Simulation summary

Crystal	Space group	System	Theory	Remark	Result
Suzuki phase Li6MgF8	-	+2% biaxial strain in the (110) plane, other dimensions held	DFT (PBEsol)	doubtful	directionally averaged hole effective mass (harmonic mean) 3.268 m_0
NaMgSb	P4/nmm	-3.6% biaxial strain in the (001) plane	MS2	-	E_strain 17.93 meV atom⁻¹; mean in-plane stress (negative in compression) -2.780 GPa
B2Al4N3Sb3	P3m1	-	DFT-LDA	-	electronic density of states near the Fermi level (within about 0.4 eV) 0.276 states/eV per atom
LiBaP	P-62m	-	GW (G0W0 from PBE)	-	computed minimum direct band gap 1.420 eV
W2N	P-31m	on the lattice of Nb2N	DFT (PBE)	-	electronic density of states near the Fermi level (within about 0.2 eV) 0.581 states/eV per atom
ordered Mo0.5W0.5Te2	-	ultrathin sheet	DFT (PBE)	-	computed band gap 1.2 eV
HfWO4	P4/mmm	-	DFT (PBEsol)	-	crystallographic density D_x 11.66 g/cm³; average nearest-neighbor distance 2.127 angstrom; unit cell dimension a 3.534 angstrom; length of lattice vector c 4.859 angstrom; mean distance between the tungsten site and the 4 closest atoms 2.118 angstrom
CaTi2O5	Pmmn	-	DFT (PBE)	-	longest Ti bond length in the first coordination shell 2.072 angstrom